First-principles data

1. (110) tetragonal Ga₂GeTe surface (I-42d, #122), 12.6 Å slab: hybrid DFT (HSE06) ionization energy 4.94 eV
2. trigonal ZrB₂ (P-3m1, #164), Zr-site Sc, substituted fraction x = 1/18: DFT (LDA) (remark: doubtful: it includes the strain energy of another functional's geometry) substitution energy 0.15 eV
3. cubic CrMn₂Co (Fm-3m, #225), Co-site Fe, substituted fraction x = 1/8: DFT (r2SCAN) (remark: doubtful) substitution energy 0.83 eV
4. hexagonal Y₂PtSi₃ (P6/mmm, #191), Pt-site Co, substituted fraction x = 1/4: hybrid DFT (HSE06) density of states within about 0.4 eV of the Fermi level 0.283 states/eV per atom
5. orthorhombic Zr₂TiV₆Mn₃ (Immm, #71): DFT-PBEsol formation energy -0.05 eV per atom
6. (110) tetragonal Hf₅TaFe₄ surface (P4/mmm, #123), 8.8 Å slab: SOGGA (remark: doubtful: it includes the strain energy of another functional's geometry) surface energy 2.47 J/m²
7. Au2AgIn (I-4m2), (100) surface, 8.2 Å film: HSEsol+SOC (remark: doubtful) density of states within about 0.2 eV of the Fermi level 0.320 states/eV per atom
8. orthorhombic Ca₂SnS₄ (Ama2, #40): hybrid DFT (HSE06) computed widest gap near the Fermi level 3.604 eV, computed gap between filled and empty levels 3.604 eV; vs experimental value: Ca2SnS4 (orthorhombic): band gap = 2.32 eV